{"formula": "beta-Si3N4", "sg": "P63/m", "case": "Hf on Si's site next to Mg on Si's site, charge -2, C1 but nearly Cs symmetry", "xc": "RPBE at r2SCAN's lattice", "average distance between the defect Mg atom and 4 neighboring N atoms [Å]": 1.931}
{"formula": "alpha-GaN", "case": "complex formed by Mg replacing Ga and Sc replacing Ga (Mg_Ga–Sc_Ga), charge state -1, Cs symmetry", "xc": "RPBE at r2SCAN's lattice", "average distance between the defect Mg atom and 4 neighboring N atoms [Å]": 2.025}